Calculated properties

- AlB3N4 (Imm2), under an applied pressure of 2 GPa: PBE+D3(BJ) maximum first-shell Al–neighbour separation r_max 1.692 angstrom, relative volume change -5.488 %
- In4AlGaAs2Sb4 (Cm), under biaxial strain of -0.5% in the (010) plane: DFT (PBEsol) maximum first-shell Al–neighbour separation r_max 2.660 angstrom, strain component in the direction normal to (010) 0.344 %
- GaAlN2 (Pmn21), +1.2% [100] uniaxial strain: DFT (PBE) maximum first-shell Al–neighbour separation r_max 1.922 angstrom, avg. transverse strain εT -0.284 %
- Ga3AlSbPAs2 (Pm), under biaxial strain of -1.5% in the (001) plane: DFT (PBEsol) maximum first-shell Al–neighbour separation r_max 2.481 angstrom, strain component in the direction normal to (001) 0.921 %
- GaAl2 (C2/c): DFT (PBEsol) (remark: doubtful: the k-mesh, or the interpolation on it, may be too coarse) maximum first-shell Al–neighbour separation r_max 2.940 angstrom
- Zn6GaAl3O12 (Cm), +1% [001] uniaxial strain: DFT (PBE) maximum first-shell Al–neighbour separation r_max 2.072 angstrom, avg. transverse strain εT -0.364 %
- mullite-type Bi2Al4O9, under biaxial strain of +2% in the (001) plane: DFT (PBEsol) maximum first-shell Al–neighbour separation r_max 1.981 angstrom, strain component in the direction normal to (001) -0.928 %
- CuCo2AlO4 (C2/m), under biaxial strain of +0.75% in the (001) plane: DFT (PBEsol) maximum first-shell Al–neighbour separation r_max 1.873 angstrom, strain component in the direction normal to (001) -0.746 %